| formula | case | functional | remark | result |
|---|---|---|---|---|
| amorphous phase of In-Ga-Zn-O with 2:3:1 cation stoichiometry | nearest metal to an H on metal at interstitial H (charge -1) | LAK ΔSCF on r²SCAN geometries | not checked against measurements; a learned potential made the glass; some sites aren't minima in HSE06; some sites include a lasting rearrangement of the glass; most sites probably have a lower form | 1σ spread of the In 3d core-level binding-energy shift over 11 sites where that atom is In 0.37 eV |
| amorphous In-Zn-O with In:Zn = 5:1 | metal atom (of those within 4 Å) whose 1s level changes most at interstitial H (charge +1) | LAK ΔSCF on r²SCAN geometries | not checked against measurements; a learned potential made the glass; some sites include a lasting rearrangement of the glass | 1σ spread of the In 3d core-level binding-energy shift over 21 sites where that atom is In 0.23 eV; 1σ spread of the Zn 2p core-level binding-energy shift over 7 sites where that atom is Zn 0.39 eV |
| amorphous phase of In-Ga-Zn-O with 4:1:1 cation stoichiometry | metal atom (of those within 4 Å) whose 1s level changes most at an O vacancy (charge +2) | HSE06 ΔSCF on r²SCAN geometries | not checked against measurements; a learned potential made the glass; most sites include a lasting rearrangement of the glass | 1σ spread of the In 3d core-level binding-energy shift over 22 sites where that atom is In 0.37 eV |